Simulation summary

Task: estimate the r²SCAN result for ReRh₂ (space group Cmcm, orthorhombic) (at 2.5 gigapascals).
Answer: lowest ω_opt(Γ) (< 0 if imaginary) 102.6 cm-1

Q: What does PBEsol give for cubic perovskite BaOsO₃?
A: The DOS near EF (about ±0.2 eV) is 0.822 states/eV per atom.

Task: estimate the r²SCAN result for Ta₂Ti₂CN₃ (space group P3m1, trigonal).
Answer: crystallographic density Dx 10.10 g/cm3, mean nearest-neighbor separation 2.181 Å, lattice constant a 2.949 Å, unit-cell parameter c 11.17 Å and average distance from the Ti site to its 6 nearest neighbors 2.189 Å

Q: What does LDA give for Sn3PbO8 (space group Pm)?
A: The harmonic mean of the directional hole effective masses is 2.079 m0.

Q: What does r2SCAN+rVV10 give for MnAu₅ (space group P6̄2m, hexagonal)?
A: The DOS near EF (about ±0.2 eV) is 0.335 states/eV per atom, the spin polarization around the Fermi energy is -20.13 % and the largest on-site spin moment is 4.406 Bohr magnetons.

Task: estimate the WC result for CaCdF₄ (space group I4₁/amd, tetragonal).
Answer: electron band mass 0.52 m0

Q: What does r2SCAN+D3(BJ)-ATM give for RbGaH₄ (space group F4̄3m, cubic) ((111) plane strained biaxially by +1%)?
A: The E_strain is 0.215 meV/atom and the mean biaxial stress (tension positive) is 0.196 GPa.

Task: estimate the PET-OMat-S (machine-learned potential) result for chalcopyrite cadmium germanium diphosphide ((001) plane strained biaxially by +0.5%).
Answer: lowest ω_opt(Γ) (< 0 if imaginary) 62.61 cm-1

Q: What does HSE06 give for KLi₂Bi (space group Pmmn, orthorhombic)?
A: The calculated band-gap energy is 0.77 eV.

Q: What does r²SCAN give for In₆N₄PAs (space group P3m1, trigonal)?
A: The lowest ω_opt(Γ) (< 0 if imaginary) is 32.46 cm-1.

Q: What does PBEsol give for Fe₃CoNi (space group Cmcm, orthorhombic) (remark: doubtful: the cell and its end members may not have kept one structure)?
A: The ΔE_mix vs. Fmmm Fe₃Co₂ and Fmmm Fe₃Ni₂ is 48.38 meV/atom.

Task: estimate the PET-OMAD-S (machine-learned potential) result for Li₂CdGeS₂Se₂ (space group C2, monoclinic).
Answer: bulk elastic modulus 39 GPa

Task: estimate the BEEF-vdW result for WMoS₂Se₂ (space group P6̄m2, hexagonal) (remark: doubtful).
Answer: harmonic mean of the directional hole effective masses 1.066 m0

Q: What does PBE0-1/3 give for MgCdSi₂As₄ (space group I4̄, tetragonal) (uniaxially strained by +1.2% along [110])?
A: The calculated lowest direct band-gap energy E_dir is 2.895 eV.

Task: estimate the AM05 result for CaMgGa₃ (space group I4̄m2, tetragonal) (lattice parameters set to CaZnGa₃ values).
Answer: DOS near EF (about ±0.2 eV) 0.232 states/eV per atom

Q: What does vdW-DF-cx give for TaWTi₂S₈ (space group P3m1, trigonal)?
A: The DOS near EF (about ±0.4 eV) is 0.391 states/eV per atom.

Task: estimate the AM05 result for La₃P₂Te (space group Immm, orthorhombic).
Answer: atomic volume 28.7 Å³/atom

Q: What does PBEsol give for Si₃Ge₂C (space group Imm2, orthorhombic)?
A: The formation energy per atom is 0.15 eV/atom.

Task: estimate the r²SCAN result for Pd₂In (space group R3m, rhombohedral) (remark: doubtful).
Answer: Fermi velocity averaged over the Fermi surface 6.688 10⁵ m/s

Q: What does r²SCAN give for SrPbTi2O6 (space group Pmm2) (on the lattice of CaPbTi2O6)?
A: The mean nearest-neighbor separation is 1.978 Å and the average distance from the Sr site to its 8 nearest neighbors is 2.599 Å.

Q: What does HSE06 give for Y2Cu2Sn (space group Cmmm) (remark: without LO-TO splitting)?
A: The highest optical phonon frequency at Γ is 187 cm-1.

Q: What does PBEsol give for Ta₅Pd (space group Cmmm, orthorhombic)?
A: The atomic volume is 17.1 Å³/atom.

Task: estimate the PBEsol result for Nb₃Ru₆InGa₂ (space group Immm, orthorhombic).
Answer: formation energy per atom -0.41 eV/atom

Task: estimate the LDA result for Cd2AgSn (space group F-43m).
Answer: atomic volume 20.5 Å³/atom

Task: estimate the mBJ result for YInCu₂O₄ (space group R3̄m, rhombohedral) ((1,1) superlattice).
Answer: calculated band-gap energy 0.87 eV

Task: estimate the optB86b-vdW result for Sc₂WC₂ (space group C2/c, monoclinic).
Answer: DOS near EF (about ±0.2 eV) 0.476 states/eV per atom

Task: estimate the vdW-DF-C09 result for Ni₅InTe (space group P4/mmm, tetragonal).
Answer: formation energy per atom 0.06 eV/atom

Task: estimate the SOGGA result for Zn₂HgSe₂Te (space group Cm, monoclinic) ([100]–[010] shear strain: +2.25%).
Answer: lowest ω_opt(Γ) (< 0 if imaginary) 17.75 cm-1

Task: estimate the r²SCAN result for CaMg₂Se₃ (space group P3̄m1, trigonal) (lattice parameters set to CaMg₂S₃ values).
Answer: mean nearest-neighbor separation 2.654 Å and average distance from the Se site to its 6 nearest neighbors 2.685 Å

Task: estimate the r²SCAN result for NaAgCdGeO4 (space group I-4) (on the lattice of NaAgCdPbO4) (remark: without LO-TO splitting).
Answer: highest optical phonon frequency at Γ 665 cm-1

Q: What does LDA give for MgCo₂In (space group Fm3̄m, cubic) (remark: without LO-TO splitting)?
A: The highest optical phonon frequency at Γ is 314 cm-1.

Task: estimate the PET-OMat-S (machine-learned potential) result for MgCuNiAl (space group F4̄3m, cubic).
Answer: lowest ω_opt(Γ) (< 0 if imaginary) 128.9 cm-1